Simulation summary

trigonal CHf₆N₂(112̄0) in P3̄1m, d_slab = 8.3 Å; HISS (remark: doubtful: it includes the strain energy of another functional's geometry); surface energy σ: 2.79 J m-2
tetragonal Ga₄Ir₃Pt(110) in P4/mmm, d_slab = 10.3 Å; MACE-MPA-0 (machine-learned potential); surface energy σ: 1.15 J m-2